Calculated properties

- tetragonal Fr₂TaOCl₅ (I4mm), (100) face, 10.6 Å slab: PBEsol electron affinity 4.06 eV
- matlockite-type bismuth oxybromide, sheet, 3L: HSE06+D3 electron affinity 4.58 eV
- Mg2Ga2S5 (P-3m1), sheet, 1 layer: r2SCAN+rVV10 electron affinity 3.77 eV
- monoclinic Ge₂Sb₂SeTe₄ (Cm), (010) face, 5.9 Å slab: HSEsol electron affinity 3.76 eV
- trigonal HgSnS (P3m1), (11-20) face, 3.9 Å slab: r2SCAN electron affinity 3.63 eV
- rhombohedral Cd₄HgSe₂Te₃ (R3m), (010) face, 6.7 Å slab: r2SCAN electron affinity 3.88 eV
- tetragonal Cs₂MgBr₄ (I4/mmm), (100) face, 8.0 Å slab: HSE06 electron affinity 1.77 eV
- Bi2Sb4SeTe8 (Cm), sheet, 2 layers: HSE06+D3 (remark: doubtful) electron affinity 4.19 eV
- orthorhombic LaBiO₃ (Pnma), (100) face, 9.7 Å slab: r2SCAN electron affinity 2.78 eV
- orthorhombic K₂CuNbSe₄ (Fddd), (010) face, 16.7 Å slab: HSE06 electron affinity 3.27 eV
- fergusonite lutetium niobate (C2/c), (110) face, 9.3 Å slab: PBEsol electron affinity 2.26 eV
- In₂PSb, (110) film, about 9 Å thick, with arsenic in place of the outermost phosphorus: r2SCAN electron affinity 3.73 eV
- monoclinic LiBaGaP₂ (C2/m), (100) face, 16.2 Å slab: PBEsol electron affinity 2.95 eV
- Ba3Se2Po (P-3m1), (10-10) surface, 16.4 Å film: r2SCAN electron affinity 2.45 eV
- monoclinic Ag₂HgGeS₃Se (Cm), (010) face, 7.9 Å slab: PBEsol electron affinity 4.58 eV
- ZrTi₂Sn₂Se₁₀, sheet: HSE06 electron affinity 5.20 eV
- monoclinic Ac₂Cu₂O₅ (C2/m), (110) face, 7.8 Å slab: HISS electron affinity 2.16 eV
- tetragonal Mg₅Se₄Te (I-4m2), (100) face, 8.6 Å slab: WC electron affinity 3.25 eV
- SrSeO3 (Pnma), (100) surface, 18.7 Å film: r2SCAN+D3(BJ)-ATM electron affinity 1.58 eV
- tetragonal SrInP (P4/nmm), (100) face, 4.3 Å slab: HSE06 electron affinity 3.16 eV
- hexagonal RbZnP (P6₃/mmc), (11-20) face, 8.1 Å slab: PBEsol electron affinity 2.20 eV
- W2TiSiC4 (P3m1), (11-20) surface, 8.0 Å film: LDA electron affinity 4.54 eV
- triclinic ZrS₂Br₂ (P-1), sheet, 1 layer thick: rev-vdW-DF2 electron affinity 4.77 eV
- trigonal Ca₂SF₂ (P-3m1), (11-20) face, 9.7 Å slab: HISS electron affinity 1.20 eV
- monoclinic Pb₃SSeTe (C2/m), (100) face, 19.5 Å slab: PBEsol electron affinity 4.14 eV
- tetragonal Hg₂SiS₄ (I-42m), (101) face, 15.1 Å slab: HSE06 electron affinity 4.39 eV
- cubic Rb₂MnHgCl₆ (Fm-3m), (100) face, 10.8 Å slab: HISS (remark: not the ground state) electron affinity 4.67 eV
- TiMo2SiC4 (P3m1), (11-20) surface, 5.0 Å film: HSE06 (remark: doubtful: this k-mesh is coarse for a metal) electron affinity 3.89 eV
- orthorhombic Pb₂SeTe (Pmmn), (100) face, 17.7 Å slab: r2SCAN electron affinity 3.87 eV
- Tl2HgGeTe4 (I-42m), (100) surface, 12.5 Å film: HSE06 electron affinity 4.44 eV
- tetragonal KCaAs (P4/nmm), (100) face, 7.6 Å slab: r2SCAN+D3(BJ) electron affinity 2.49 eV
- orthorhombic Mg₃S₂Se (Immm), (100) face, 7.4 Å slab: PBEsol electron affinity 3.58 eV